Computed values

HSE06 predicts that Sc2CrZrS6 (space group R3) has a calculated smallest valence-to-conduction band separation at the same k-point of 0.64 eV.